Pb6S5Se in C2/m, (010) surface plane, 12.8 Å film by optB88-vdW (remark: doubtful: it includes the strain energy of another functional's geometry) → specific surface energy 0.47 J/m²
GaAl4As5 in I-4, (100) surface, 13.5 Å film by PBE+D3 → calculated Eg 0.58 eV
Ge4N8SiSn in C2/m, neutral Sn antisite on the Ge site (4-fold site), 28-atom cell by revPBE → calculated width of the largest electronic gap close to EF 1.636 eV, calculated energy gap between occupied and unoccupied states 1.636 eV
AlAsInP in Pm by PBEsol → calculated direct gap Eg,dir 0.906 eV